Calculated properties

PBE predicts that MgXeF4 (P4/mmm) has a net magnetic moment of 0.0 μB per atom.
r2SCAN gives Cs$_2$CoSiO$_5$ (Aem2) a net magnetic moment of 0.0 μB per atom.
r2SCAN predicts that AlGaO₆Si₂ (Fmm2) has a net magnetic moment of 0.0 μB per atom.
r2SCAN predicts that W$_2$IrB$_2$ (Cmmm) has a net magnetic moment of 0.0 μB per atom.
r2SCAN predicts that VRu (Pmma) has a net magnetic moment of 0.0 μB per atom.
r2SCAN+rVV10 gives cubic perovskite RbPbCl$_3$ (Pm$\bar{3}$m) a net magnetic moment of 0.0 μB per atom.
r2SCAN predicts that Sr$_2$LuSbO$_6$ (P2$_1$/c) has a net magnetic moment of 0.0 μB per atom.
r2SCAN+D4 predicts that CN$_2$S$_2$Cl (P2$_1$/c) has a net magnetic moment of 0.0 μB per atom.
r2SCAN predicts that Eu$_3$Pt$_2$ (R$\bar{3}$) has a net magnetic moment of 4.3 μB per atom.
r2SCAN predicts that CaUF$_5$ (P2$_1$2$_1$2$_1$) (remark: the magnetic order is undecided) has a net magnetic moment of 0.4 μB per atom.
r2SCAN+rVV10 gives Cs2MgI4 (I4/mmm) a net magnetic moment of 0.0 μB per atom.
r2SCAN+rVV10 predicts that NiB2O4 (C2/c) has a net magnetic moment of 0.0 μB per atom.